Relaxed structures from a DFT study of a neutral Se atom on Ge's site in clean Ge(001)-2×1

They can include metastable forms and reference structures, such as a clean host or a free molecule. Learned potentials proposed many of the starting structures, and made any amorphous part.

A slab (Ge111H16Se), relaxed in r2SCAN+rVV10 with the first 32 atoms held:
128
Lattice="11.3144 0 0 0 11.3144 0 0 0 32.5" pbc="T T F"
H 3.415 0.586 6
H 9.072 0.586 6
H 5.071 2.242 6
H 10.728 2.242 6
H 0.586 3.415 6
H 6.244 3.415 6
H 2.242 5.071 6
H 7.899 5.071 6
H 3.415 6.244 6
H 9.072 6.244 6
H 5.071 7.899 6
H 10.728 7.899 6
H 0.586 9.072 6
H 6.244 9.072 6
H 2.242 10.728 6
H 7.899 10.728 6
Ge 4.243 1.414 7
Ge 9.9 1.414 7
Ge 1.414 4.243 7
Ge 7.072 4.243 7
Ge 4.243 7.072 7
Ge 9.9 7.072 7
Ge 1.414 9.9 7
Ge 7.072 9.9 7
Ge 0 0 8.414
Ge 5.657 0 8.414
Ge 2.829 2.829 8.414
Ge 8.486 2.829 8.414
Ge 0 5.657 8.414
Ge 5.657 5.657 8.414
Ge 2.829 8.486 8.414
Ge 8.486 8.486 8.414
Ge 1.414 1.414 9.818
Ge 7.071 1.415 9.825
Ge 4.243 4.243 9.825
Ge 9.9 4.243 9.818
Ge 1.414 7.072 9.825
Ge 7.072 7.072 9.818
Ge 4.243 9.9 9.818
Ge 9.9 9.9 9.825
Ge 2.828 -0.001 11.225
Ge 8.485 0.001 11.238
Ge 0 2.829 11.225
Ge 5.657 2.829 11.239
Ge 2.829 5.657 11.238
Ge 8.486 5.658 11.226
Ge 0 8.486 11.239
Ge 5.657 8.486 11.225
Ge 4.235 1.408 12.644
Ge 9.905 1.42 12.644
Ge 1.408 4.238 12.644
Ge 7.078 4.249 12.644
Ge 4.248 7.077 12.643
Ge 9.895 7.067 12.647
Ge 1.419 9.905 12.646
Ge 7.066 9.895 12.643
Ge 0.006 0.008 14.058
Ge 2.819 2.821 14.056
Ge 8.495 2.837 14.057
Ge 11.308 5.649 14.058
Ge 5.666 5.666 14.056
Ge 2.835 8.489 14.058
Ge 8.478 8.482 14.058
Ge 5.647 11.305 14.056
Ge 7.071 1.414 15.442
Ge 4.242 4.244 15.442
Ge 1.41 1.415 15.495
Ge 9.903 4.242 15.496
Ge 1.413 7.07 15.452
Ge 7.073 7.075 15.493
Ge 4.24 9.897 15.493
Ge 9.9 9.902 15.452
Ge 5.657 2.829 16.842
Ge 8.483 0.006 16.852
Ge -0.001 2.829 16.927
Ge 2.83 5.652 16.852
Ge 8.495 5.667 16.914
Ge -0.001 8.486 16.855
Ge 5.656 8.486 16.917
Ge 2.818 11.306 16.914
Ge 4.262 1.435 18.278
Ge 9.877 1.382 18.309
Ge 7.052 4.222 18.278
Ge 1.436 4.276 18.309
Ge 4.212 7.048 18.297
Ge 9.929 7.099 18.309
Ge 1.384 9.874 18.308
Ge 7.102 9.924 18.296
Ge 5.656 0.017 19.699
Ge 2.845 2.826 19.705
Ge 8.468 2.832 19.705
Ge 5.658 5.641 19.699
Ge 0.044 5.703 19.733
Ge 2.79 8.444 19.716
Ge 8.523 8.529 19.716
Ge 11.269 11.269 19.733
Ge 7.077 7.091 21.038
Ge 4.237 9.881 21.038
Ge 1.393 1.406 21.051
Ge 9.92 4.252 21.052
Ge 7.133 1.349 21.152
Ge 4.18 4.308 21.152
Ge 1.424 7.08 21.254
Ge 9.889 9.893 21.254
Ge 0 2.83 22.44
Ge 8.528 5.712 22.401
Ge 5.657 8.486 22.422
Ge 2.785 11.262 22.4
Se 5.658 2.828 22.681
Ge 2.835 5.665 22.744
Ge 0 8.486 22.729
Ge 8.479 11.307 22.744
Ge 10.036 1.42 24.044
Ge 1.278 4.238 24.045
Ge 9.944 6.903 24.041
Ge 4.391 7.105 24.03
Ge 6.924 9.867 24.03
Ge 1.371 10.069 24.04
Ge 4.193 1.086 24.077
Ge 7.121 4.572 24.078
Ge 2.09 2.083 24.803
Ge 9.225 3.575 24.802
Ge 7.806 7.754 24.846
Ge 3.508 9.217 24.843
Ge 0.399 0.447 25.662
Ge 10.914 5.21 25.662
Ge 6.049 6.179 25.708
Ge 5.263 10.793 25.707

A slab (Ge111H16Se), relaxed in r2SCAN+rVV10 with the first 32 atoms held:
128
Lattice="11.3144 0 0 0 11.3144 0 0 0 32.5" pbc="T T F"
H 3.415 0.586 6
H 9.072 0.586 6
H 5.071 2.242 6
H 10.728 2.242 6
H 0.586 3.415 6
H 6.244 3.415 6
H 2.242 5.071 6
H 7.899 5.071 6
H 3.415 6.244 6
H 9.072 6.244 6
H 5.071 7.899 6
H 10.728 7.899 6
H 0.586 9.072 6
H 6.244 9.072 6
H 2.242 10.728 6
H 7.899 10.728 6
Ge 4.243 1.414 7
Ge 9.9 1.414 7
Ge 1.414 4.243 7
Ge 7.072 4.243 7
Ge 4.243 7.072 7
Ge 9.9 7.072 7
Ge 1.414 9.9 7
Ge 7.072 9.9 7
Ge 0 0 8.414
Ge 5.657 0 8.414
Ge 2.829 2.829 8.414
Ge 8.486 2.829 8.414
Ge 0 5.657 8.414
Ge 5.657 5.657 8.414
Ge 2.829 8.486 8.414
Ge 8.486 8.486 8.414
Ge 1.414 1.414 9.818
Ge 7.071 1.415 9.825
Ge 4.243 4.243 9.825
Ge 9.9 4.243 9.818
Ge 1.414 7.072 9.825
Ge 7.072 7.072 9.818
Ge 4.243 9.9 9.818
Ge 9.9 9.9 9.825
Ge 2.828 -0.001 11.225
Ge 8.485 0.001 11.238
Ge 0 2.829 11.225
Ge 5.657 2.829 11.239
Ge 2.829 5.657 11.238
Ge 8.487 5.658 11.226
Ge 0 8.486 11.239
Ge 5.657 8.486 11.225
Ge 4.237 1.407 12.644
Ge 9.905 1.42 12.643
Ge 1.409 4.238 12.643
Ge 7.077 4.25 12.644
Ge 4.248 7.077 12.644
Ge 9.896 7.067 12.647
Ge 1.419 9.905 12.646
Ge 7.067 9.895 12.643
Ge 0.004 0.007 14.058
Ge 2.819 2.819 14.056
Ge 8.495 2.838 14.056
Ge 5.666 5.667 14.057
Ge 11.312 5.65 14.058
Ge 2.837 8.492 14.058
Ge 8.478 8.48 14.058
Ge 5.649 11.305 14.057
Ge 7.073 1.414 15.443
Ge 4.242 4.243 15.442
Ge 1.411 1.413 15.493
Ge 9.902 4.246 15.492
Ge 1.417 7.072 15.452
Ge 7.071 7.076 15.496
Ge 4.244 9.896 15.496
Ge 9.899 9.9 15.452
Ge 5.659 2.83 16.842
Ge 8.48 0.002 16.853
Ge 11.312 2.829 16.917
Ge 2.836 5.655 16.852
Ge 8.496 5.669 16.915
Ge 0.001 8.486 16.855
Ge 5.658 8.486 16.928
Ge 2.821 11.306 16.913
Ge 4.266 1.435 18.278
Ge 9.874 1.385 18.299
Ge 7.051 4.225 18.278
Ge 1.436 4.274 18.295
Ge 4.213 7.048 18.31
Ge 9.929 7.103 18.31
Ge 1.388 9.872 18.306
Ge 7.106 9.921 18.311
Ge 5.658 0.018 19.704
Ge 2.843 2.828 19.695
Ge 8.466 2.832 19.703
Ge 5.661 5.639 19.709
Ge 0.044 5.696 19.717
Ge 2.783 8.442 19.729
Ge 8.532 8.529 19.738
Ge 11.272 11.276 19.715
Ge 1.393 1.409 21.036
Ge 9.919 4.252 21.04
Ge 4.238 9.878 21.044
Ge 7.082 7.089 21.058
Ge 7.136 1.352 21.158
Ge 4.174 4.302 21.15
Ge 1.409 7.064 21.253
Ge 9.91 9.913 21.256
Ge 0.006 2.836 22.42
Ge 8.546 5.703 22.414
Ge 5.662 8.493 22.439
Ge 2.78 11.271 22.391
Ge 8.503 0.015 22.749
Se 5.652 2.826 22.684
Ge 2.829 5.659 22.741
Ge 0.006 8.489 22.73
Ge 9.945 1.572 24.038
Ge 1.385 4.107 24.021
Ge 9.741 7.119 24.045
Ge 4.268 7.207 24.045
Ge 7.077 9.768 24.042
Ge 1.596 9.855 24.04
Ge 3.926 1.361 24.059
Ge 7.423 4.283 24.101
Ge 0.749 0.685 24.828
Ge 6.425 6.395 24.806
Ge 4.927 10.58 24.804
Ge 10.599 4.988 24.874
Ge 2.326 2.446 25.687
Ge 9.037 3.226 25.735
Ge 8.049 8.096 25.663
Ge 3.291 8.889 25.662

A slab (Ge111H16Se), relaxed in r2SCAN+rVV10 with the first 32 atoms held:
128
Lattice="11.3144 0 0 0 11.3144 0 0 0 32.5" pbc="T T F"
H 3.415 0.586 6
H 9.072 0.586 6
H 5.071 2.242 6
H 10.728 2.242 6
H 0.586 3.415 6
H 6.244 3.415 6
H 2.242 5.071 6
H 7.899 5.071 6
H 3.415 6.244 6
H 9.072 6.244 6
H 5.071 7.899 6
H 10.728 7.899 6
H 0.586 9.072 6
H 6.244 9.072 6
H 2.242 10.728 6
H 7.899 10.728 6
Ge 4.243 1.414 7
Ge 9.9 1.414 7
Ge 1.414 4.243 7
Ge 7.072 4.243 7
Ge 4.243 7.072 7
Ge 9.9 7.072 7
Ge 1.414 9.9 7
Ge 7.072 9.9 7
Ge 0 0 8.414
Ge 5.657 0 8.414
Ge 2.829 2.829 8.414
Ge 8.486 2.829 8.414
Ge 0 5.657 8.414
Ge 5.657 5.657 8.414
Ge 2.829 8.486 8.414
Ge 8.486 8.486 8.414
Ge 1.413 1.414 9.817
Ge 7.072 1.414 9.825
Ge 4.243 4.243 9.824
Ge 9.9 4.243 9.818
Ge 1.414 7.072 9.825
Ge 7.071 7.071 9.818
Ge 4.243 9.9 9.818
Ge 9.9 9.9 9.825
Ge 2.828 0.001 11.225
Ge 8.486 0 11.239
Ge -0.001 2.829 11.226
Ge 5.657 2.829 11.238
Ge 2.829 5.658 11.238
Ge 8.486 5.657 11.226
Ge 0 8.487 11.239
Ge 5.657 8.485 11.225
Ge 4.237 1.41 12.643
Ge 9.905 1.42 12.646
Ge 1.41 4.237 12.643
Ge 7.077 4.247 12.645
Ge 4.248 7.078 12.645
Ge 9.895 7.066 12.644
Ge 1.42 9.907 12.645
Ge 7.066 9.894 12.643
Ge 0.012 0.012 14.058
Ge 2.822 2.824 14.057
Ge 8.489 2.833 14.059
Ge 11.306 5.647 14.055
Ge 5.668 5.667 14.057
Ge 2.836 8.494 14.057
Ge 8.48 8.48 14.056
Ge 5.644 11.302 14.054
Ge 7.061 1.408 15.445
Ge 4.244 4.247 15.446
Ge 1.412 7.071 15.444
Ge 9.903 9.903 15.444
Ge 1.421 1.416 15.498
Ge 9.901 4.239 15.491
Ge 7.073 7.076 15.494
Ge 4.24 9.9 15.497
Ge 5.645 2.82 16.849
Ge 2.831 5.665 16.849
Ge 0.006 8.493 16.847
Ge 8.481 11.311 16.845
Ge 2.831 0.001 16.926
Ge 0.002 2.83 16.917
Ge 8.491 5.658 16.912
Ge 5.659 8.488 16.919
Ge 4.266 1.436 18.317
Ge 9.884 1.375 18.289
Ge 7.049 4.211 18.277
Ge 1.445 4.269 18.296
Ge 4.214 7.06 18.304
Ge 9.927 7.104 18.289
Ge 1.394 9.873 18.306
Ge 7.092 9.929 18.304
Ge 5.709 0.047 19.733
Ge 8.433 2.767 19.69
Ge 2.841 2.855 19.724
Ge 5.593 5.576 19.689
Ge 0.085 5.752 19.705
Ge 2.81 8.476 19.735
Ge 8.54 8.533 19.711
Ge 11.253 11.25 19.717
Ge 9.967 4.206 20.917
Ge 6.965 7.138 20.945
Ge 1.359 1.409 21.016
Ge 4.269 9.919 21.056
Ge 4.224 4.227 21.24
Ge 7.105 1.408 21.259
Ge 1.448 7.103 21.271
Ge 9.894 9.889 21.272
Se 8.502 5.707 22.294
Ge 2.811 0.032 22.418
Ge 11.302 2.854 22.464
Ge 5.679 8.538 22.511
Ge 5.683 2.845 22.671
Ge 2.881 5.689 22.709
Ge 11.313 8.475 22.729
Ge 8.47 11.281 22.744
Ge 4.306 1.266 24.015
Ge 1.316 4.283 24.014
Ge 7.053 4.432 24.048
Ge 1.44 10.039 24.024
Ge 10.076 1.333 24.068
Ge 4.478 7.003 24.087
Ge 7.047 9.774 24.102
Ge 9.799 7.084 24.168
Ge 9.289 3.537 24.717
Ge 2.172 2.137 24.813
Ge 3.602 9.169 24.782
Ge 10.874 5.255 25.512
Ge 5.273 10.845 25.546
Ge 0.502 0.425 25.642
Ge 8.057 8.037 25.597
Ge 6.232 6.12 25.662

A slab (Ge111H16Se), relaxed in r2SCAN+rVV10 with the first 32 atoms held:
128
Lattice="11.3144 0 0 0 11.3144 0 0 0 32.5" pbc="T T F"
H 3.415 0.586 6
H 9.072 0.586 6
H 5.071 2.242 6
H 10.728 2.242 6
H 0.586 3.415 6
H 6.244 3.415 6
H 2.242 5.071 6
H 7.899 5.071 6
H 3.415 6.244 6
H 9.072 6.244 6
H 5.071 7.899 6
H 10.728 7.899 6
H 0.586 9.072 6
H 6.244 9.072 6
H 2.242 10.728 6
H 7.899 10.728 6
Ge 4.243 1.414 7
Ge 9.9 1.414 7
Ge 1.414 4.243 7
Ge 7.072 4.243 7
Ge 4.243 7.072 7
Ge 9.9 7.072 7
Ge 1.414 9.9 7
Ge 7.072 9.9 7
Ge 0 0 8.414
Ge 5.657 0 8.414
Ge 2.829 2.829 8.414
Ge 8.486 2.829 8.414
Ge 0 5.657 8.414
Ge 5.657 5.657 8.414
Ge 2.829 8.486 8.414
Ge 8.486 8.486 8.414
Ge 1.414 1.415 9.817
Ge 7.071 1.414 9.825
Ge 4.243 4.243 9.825
Ge 9.9 4.243 9.818
Ge 1.414 7.071 9.825
Ge 7.072 7.071 9.818
Ge 4.243 9.9 9.818
Ge 9.9 9.9 9.825
Ge 2.828 0 11.225
Ge 8.485 -0.001 11.238
Ge 0 2.829 11.225
Ge 5.656 2.828 11.239
Ge 2.828 5.657 11.239
Ge 8.486 5.657 11.226
Ge 0 8.486 11.238
Ge 5.658 8.485 11.225
Ge 4.236 1.408 12.645
Ge 9.906 1.419 12.643
Ge 1.408 4.238 12.646
Ge 7.077 4.248 12.644
Ge 4.249 7.077 12.643
Ge 9.895 7.066 12.645
Ge 1.419 9.906 12.644
Ge 7.065 9.894 12.645
Ge 0.005 0.006 14.057
Ge 2.816 2.817 14.059
Ge 8.496 2.837 14.054
Ge 5.663 5.663 14.056
Ge 11.31 5.653 14.059
Ge 2.841 8.498 14.054
Ge 8.475 8.475 14.057
Ge 5.649 11.307 14.057
Ge 7.072 1.416 15.443
Ge 4.239 4.239 15.444
Ge 1.421 7.08 15.444
Ge 9.896 9.898 15.446
Ge 1.412 1.407 15.498
Ge 9.904 4.242 15.491
Ge 7.067 7.069 15.494
Ge 4.243 9.902 15.497
Ge 5.651 2.821 16.846
Ge 2.831 5.661 16.846
Ge 0.009 8.496 16.847
Ge 8.479 11.311 16.848
Ge 11.313 2.827 16.918
Ge 8.485 5.652 16.912
Ge 5.655 8.484 16.92
Ge 2.828 11.312 16.926
Ge 4.27 1.435 18.306
Ge 9.874 1.384 18.296
Ge 7.039 4.216 18.288
Ge 1.452 4.26 18.291
Ge 4.213 7.051 18.305
Ge 9.932 7.094 18.278
Ge 1.392 9.876 18.315
Ge 7.084 9.93 18.303
Ge 5.668 0.02 19.734
Ge 8.39 2.745 19.705
Ge 2.895 2.891 19.716
Ge 5.61 5.602 19.711
Ge 0.06 5.711 19.693
Ge 2.781 8.435 19.734
Ge 8.568 8.551 19.69
Ge 11.288 11.301 19.722
Ge 9.94 4.172 20.92
Ge 7.01 7.173 20.944
Ge 1.425 1.464 21.011
Ge 4.23 9.871 21.055
Ge 9.916 9.922 21.241
Ge 7.039 1.384 21.271
Ge 4.253 4.251 21.273
Ge 1.42 7.04 21.262
Se 8.444 5.642 22.297
Ge 2.804 0.016 22.414
Ge 11.299 2.833 22.458
Ge 5.613 8.461 22.506
Ge 5.669 2.835 22.73
Ge 2.861 5.676 22.747
Ge 11.298 8.464 22.675
Ge 8.456 11.267 22.709
Ge 4.1 1.4 24.025
Ge 9.86 1.519 24.015
Ge 1.562 9.847 24.011
Ge 1.485 4.073 24.063
Ge 4.368 7.103 24.1
Ge 9.706 7.104 24.058
Ge 7.132 9.675 24.083
Ge 7.057 4.35 24.172
Ge 10.598 4.868 24.723
Ge 0.69 0.666 24.813
Ge 4.966 10.552 24.779
Ge 8.887 3.276 25.509
Ge 3.295 8.877 25.543
Ge 2.4 2.339 25.644
Ge 6.103 6.095 25.597
Ge 8.012 7.925 25.664

A slab (Ge111H16Se), relaxed in r2SCAN+rVV10 with the first 32 atoms held:
128
Lattice="11.3144 0 0 0 11.3144 0 0 0 32.5" pbc="T T F"
H 3.415 0.586 6
H 9.072 0.586 6
H 5.071 2.242 6
H 10.728 2.242 6
H 0.586 3.415 6
H 6.244 3.415 6
H 2.242 5.071 6
H 7.899 5.071 6
H 3.415 6.244 6
H 9.072 6.244 6
H 5.071 7.899 6
H 10.728 7.899 6
H 0.586 9.072 6
H 6.244 9.072 6
H 2.242 10.728 6
H 7.899 10.728 6
Ge 4.243 1.414 7
Ge 9.9 1.414 7
Ge 1.414 4.243 7
Ge 7.072 4.243 7
Ge 4.243 7.072 7
Ge 9.9 7.072 7
Ge 1.414 9.9 7
Ge 7.072 9.9 7
Ge 0 0 8.414
Ge 5.657 0 8.414
Ge 2.829 2.829 8.414
Ge 8.486 2.829 8.414
Ge 0 5.657 8.414
Ge 5.657 5.657 8.414
Ge 2.829 8.486 8.414
Ge 8.486 8.486 8.414
Ge 1.414 1.415 9.818
Ge 7.072 1.414 9.825
Ge 4.243 4.243 9.823
Ge 9.9 4.243 9.818
Ge 1.414 7.072 9.825
Ge 7.071 7.071 9.818
Ge 4.243 9.9 9.818
Ge 9.9 9.9 9.824
Ge 2.828 0 11.226
Ge 8.486 -0.001 11.239
Ge 0 2.828 11.226
Ge 5.657 2.829 11.237
Ge 2.829 5.657 11.237
Ge 8.485 5.657 11.226
Ge -0.001 8.486 11.239
Ge 5.657 8.485 11.226
Ge 4.238 1.409 12.643
Ge 9.907 1.418 12.646
Ge 1.409 4.238 12.643
Ge 7.076 4.247 12.645
Ge 4.247 7.077 12.645
Ge 9.893 7.067 12.645
Ge 1.417 9.907 12.646
Ge 7.067 9.893 12.645
Ge 0.008 0.008 14.064
Ge 2.819 2.819 14.056
Ge 8.493 2.833 14.055
Ge 11.304 5.648 14.055
Ge 5.667 5.667 14.058
Ge 2.833 8.494 14.055
Ge 8.479 8.479 14.061
Ge 5.648 11.304 14.055
Ge 7.077 1.404 15.445
Ge 4.243 4.243 15.443
Ge 1.404 7.078 15.444
Ge 1.416 1.416 15.501
Ge 9.899 4.24 15.492
Ge 7.072 7.072 15.498
Ge 4.24 9.9 15.492
Ge 9.9 9.9 15.456
Ge 5.66 2.824 16.837
Ge 2.824 5.66 16.837
Ge 11.308 2.822 16.924
Ge 8.493 5.662 16.919
Ge 5.662 8.493 16.919
Ge 11.311 8.486 16.864
Ge 2.822 11.308 16.924
Ge 8.486 11.312 16.864
Ge 4.303 1.412 18.291
Ge 9.879 1.383 18.317
Ge 7.071 4.187 18.283
Ge 1.412 4.302 18.29
Ge 4.187 7.071 18.283
Ge 9.922 7.095 18.315
Ge 1.383 9.879 18.317
Ge 7.095 9.922 18.315
Ge 2.765 2.766 19.616
Ge 5.685 5.685 19.625
Ge 5.702 0.028 19.747
Ge 8.472 2.8 19.735
Ge 0.028 5.702 19.746
Ge 2.8 8.472 19.735
Ge 8.506 8.505 19.728
Ge 11.268 11.267 19.744
Ge 1.395 1.396 21.089
Ge 9.907 4.247 21.066
Ge 7.065 7.065 21.082
Ge 4.247 9.907 21.066
Ge 7.099 1.412 21.243
Se 4.225 4.224 21.212
Ge 1.412 7.098 21.242
Ge 9.879 9.879 21.263
Ge 11.298 2.826 22.461
Ge 8.482 5.642 22.451
Ge 5.642 8.483 22.451
Ge 2.826 11.298 22.461
Ge 11.305 8.481 22.728
Ge 8.482 11.304 22.729
Ge 5.736 2.738 22.817
Ge 2.739 5.734 22.814
Ge 9.909 6.911 24.044
Ge 6.912 9.907 24.043
Ge 4.235 1.235 24.075
Ge 10.045 1.384 24.052
Ge 1.238 4.233 24.073
Ge 7.058 4.41 24.066
Ge 4.411 7.056 24.065
Ge 1.386 10.044 24.052
Ge 9.178 3.507 24.846
Ge 7.779 7.777 24.814
Ge 3.508 9.174 24.845
Ge 2.118 2.116 24.859
Ge 0.433 0.432 25.66
Ge 10.845 5.214 25.66
Ge 6.103 6.101 25.676
Ge 5.215 10.841 25.66

A slab (Ge111H16Se, net moment 1 μB), relaxed in r2SCAN+rVV10 with the first 32 atoms held:
128
Lattice="11.3144 0 0 0 11.3144 0 0 0 32.5" pbc="T T F"
H 3.415 0.586 6
H 9.072 0.586 6
H 5.071 2.242 6
H 10.728 2.242 6
H 0.586 3.415 6
H 6.244 3.415 6
H 2.242 5.071 6
H 7.899 5.071 6
H 3.415 6.244 6
H 9.072 6.244 6
H 5.071 7.899 6
H 10.728 7.899 6
H 0.586 9.072 6
H 6.244 9.072 6
H 2.242 10.728 6
H 7.899 10.728 6
Ge 4.243 1.414 7
Ge 9.9 1.414 7
Ge 1.414 4.243 7
Ge 7.072 4.243 7
Ge 4.243 7.072 7
Ge 9.9 7.072 7
Ge 1.414 9.9 7
Ge 7.072 9.9 7
Ge 0 0 8.414
Ge 5.657 0 8.414
Ge 2.829 2.829 8.414
Ge 8.486 2.829 8.414
Ge 0 5.657 8.414
Ge 5.657 5.657 8.414
Ge 2.829 8.486 8.414
Ge 8.486 8.486 8.414
Ge 1.415 1.414 9.818
Ge 7.072 1.414 9.825
Ge 4.243 4.243 9.823
Ge 9.9 4.243 9.818
Ge 1.414 7.072 9.825
Ge 7.071 7.071 9.818
Ge 4.243 9.9 9.819
Ge 9.9 9.9 9.824
Ge 2.828 0 11.226
Ge 8.486 -0.001 11.239
Ge 0 2.827 11.226
Ge 5.656 2.829 11.237
Ge 2.829 5.656 11.237
Ge 8.485 5.657 11.226
Ge 5.657 8.486 11.226
Ge 11.313 8.487 11.239
Ge 4.238 1.409 12.643
Ge 9.906 1.417 12.646
Ge 1.409 4.237 12.643
Ge 7.076 4.247 12.644
Ge 4.247 7.076 12.644
Ge 9.894 7.067 12.645
Ge 1.417 9.907 12.646
Ge 7.067 9.893 12.644
Ge 0.007 0.008 14.064
Ge 2.819 2.819 14.057
Ge 8.492 2.833 14.055
Ge 11.304 5.649 14.054
Ge 5.667 5.667 14.057
Ge 2.832 8.492 14.055
Ge 8.479 8.48 14.061
Ge 5.648 11.305 14.054
Ge 7.077 1.404 15.445
Ge 4.243 4.243 15.442
Ge 1.404 7.076 15.445
Ge 1.415 1.416 15.501
Ge 9.898 4.241 15.49
Ge 7.072 7.072 15.498
Ge 4.239 9.899 15.489
Ge 9.9 9.9 15.456
Ge 5.659 2.824 16.838
Ge 2.824 5.659 16.838
Ge 11.305 2.822 16.922
Ge 8.494 5.662 16.918
Ge 5.661 8.494 16.918
Ge 11.311 8.485 16.864
Ge 2.821 11.305 16.923
Ge 8.486 11.312 16.864
Ge 4.299 1.412 18.288
Ge 9.878 1.383 18.317
Ge 7.071 4.189 18.282
Ge 1.411 4.3 18.288
Ge 4.189 7.071 18.282
Ge 9.921 7.096 18.315
Ge 1.382 9.878 18.317
Ge 7.095 9.922 18.315
Ge 2.76 2.761 19.611
Ge 5.686 5.686 19.626
Ge 5.701 0.03 19.745
Ge 8.468 2.8 19.734
Ge 0.029 5.702 19.745
Ge 2.799 8.469 19.734
Ge 8.505 8.506 19.729
Ge 11.266 11.266 19.744
Ge 1.393 1.394 21.085
Ge 9.906 4.248 21.062
Ge 7.064 7.065 21.081
Ge 4.247 9.907 21.06
Ge 7.094 1.415 21.245
Se 4.222 4.223 21.212
Ge 1.414 7.096 21.245
Ge 9.878 9.879 21.262
Ge 8.481 5.641 22.449
Ge 5.639 8.483 22.448
Ge 11.296 2.826 22.458
Ge 2.826 11.297 22.456
Ge 11.304 8.481 22.727
Ge 8.479 11.305 22.727
Ge 5.729 2.742 22.821
Ge 2.739 5.73 22.822
Ge 10.043 1.385 24.049
Ge 9.91 6.909 24.043
Ge 6.908 9.91 24.042
Ge 1.386 10.045 24.047
Ge 4.23 1.233 24.073
Ge 1.232 4.232 24.076
Ge 7.058 4.41 24.065
Ge 4.408 7.059 24.066
Ge 9.176 3.507 24.846
Ge 7.775 7.776 24.802
Ge 3.508 9.178 24.845
Ge 2.109 2.11 24.855
Ge 0.426 0.426 25.659
Ge 10.839 5.212 25.663
Ge 6.103 6.104 25.673
Ge 5.211 10.842 25.663

A slab (Ge111H16Se), relaxed in r2SCAN+rVV10 with the first 32 atoms held:
128
Lattice="11.3144 0 0 0 11.3144 0 0 0 32.5" pbc="T T F"
H 3.415 0.586 6
H 9.072 0.586 6
H 5.071 2.242 6
H 10.728 2.242 6
H 0.586 3.415 6
H 6.244 3.415 6
H 2.242 5.071 6
H 7.899 5.071 6
H 3.415 6.244 6
H 9.072 6.244 6
H 5.071 7.899 6
H 10.728 7.899 6
H 0.586 9.072 6
H 6.244 9.072 6
H 2.242 10.728 6
H 7.899 10.728 6
Ge 4.243 1.414 7
Ge 9.9 1.414 7
Ge 1.414 4.243 7
Ge 7.072 4.243 7
Ge 4.243 7.072 7
Ge 9.9 7.072 7
Ge 1.414 9.9 7
Ge 7.072 9.9 7
Ge 0 0 8.414
Ge 5.657 0 8.414
Ge 2.829 2.829 8.414
Ge 8.486 2.829 8.414
Ge 0 5.657 8.414
Ge 5.657 5.657 8.414
Ge 2.829 8.486 8.414
Ge 8.486 8.486 8.414
Ge 1.414 1.415 9.818
Ge 7.072 1.414 9.825
Ge 4.243 4.243 9.823
Ge 9.9 4.243 9.818
Ge 1.414 7.072 9.825
Ge 7.071 7.071 9.818
Ge 4.243 9.9 9.818
Ge 9.9 9.9 9.824
Ge 2.828 0.001 11.226
Ge 8.486 -0.001 11.239
Ge 0 2.828 11.226
Ge 5.657 2.829 11.237
Ge 2.829 5.657 11.237
Ge 8.485 5.658 11.226
Ge 5.658 8.486 11.226
Ge 11.313 8.487 11.239
Ge 4.238 1.41 12.644
Ge 9.906 1.419 12.645
Ge 1.409 4.239 12.644
Ge 7.076 4.248 12.644
Ge 4.247 7.077 12.643
Ge 9.892 7.069 12.646
Ge 1.418 9.907 12.645
Ge 7.067 9.894 12.646
Ge 0.005 0.007 14.061
Ge 2.817 2.819 14.057
Ge 8.495 2.838 14.055
Ge 5.666 5.667 14.056
Ge 11.306 5.653 14.055
Ge 2.837 8.497 14.054
Ge 8.477 8.478 14.064
Ge 5.652 11.307 14.055
Ge 7.08 1.41 15.445
Ge 4.241 4.244 15.442
Ge 1.407 7.082 15.444
Ge 1.412 1.414 15.498
Ge 9.9 4.246 15.492
Ge 7.069 7.07 15.501
Ge 4.245 9.901 15.491
Ge 9.898 9.901 15.456
Ge 5.66 2.827 16.837
Ge 2.825 5.663 16.837
Ge 8.487 0.001 16.864
Ge 11.306 2.824 16.919
Ge 8.492 5.664 16.924
Ge 5.663 8.494 16.924
Ge 11.313 8.49 16.863
Ge 2.823 11.308 16.918
Ge 4.297 1.415 18.282
Ge 9.877 1.391 18.315
Ge 7.072 4.184 18.29
Ge 1.415 4.299 18.282
Ge 4.183 7.075 18.289
Ge 9.92 7.103 18.317
Ge 1.39 9.879 18.315
Ge 7.102 9.923 18.317
Ge 2.8 2.801 19.625
Ge 5.72 5.723 19.614
Ge 5.685 0.016 19.734
Ge 8.457 2.785 19.746
Ge 0.015 5.687 19.734
Ge 2.784 8.459 19.746
Ge 8.533 8.534 19.743
Ge 11.294 11.295 19.728
Ge 1.42 1.421 21.081
Ge 9.894 4.239 21.064
Ge 7.09 7.092 21.088
Ge 4.239 9.894 21.065
Ge 7.073 1.389 21.243
Se 4.262 4.262 21.211
Ge 1.39 7.073 21.242
Ge 9.921 9.922 21.263
Ge 2.843 0.004 22.45
Ge 0.004 2.846 22.45
Ge 8.504 5.662 22.458
Ge 5.661 8.504 22.46
Ge 8.496 0.005 22.729
Ge 0.006 8.495 22.727
Ge 5.743 2.756 22.814
Ge 2.754 5.746 22.818
Ge 9.893 1.576 24.042
Ge 1.574 9.893 24.044
Ge 4.074 1.428 24.064
Ge 1.429 4.075 24.066
Ge 7.251 4.256 24.071
Ge 9.758 7.1 24.051
Ge 4.255 7.252 24.076
Ge 7.102 9.756 24.051
Ge 0.708 0.709 24.814
Ge 10.623 4.977 24.847
Ge 4.979 10.625 24.846
Ge 6.373 6.373 24.859
Ge 2.384 2.383 25.676
Ge 8.956 3.271 25.658
Ge 8.057 8.055 25.659
Ge 3.273 8.96 25.661
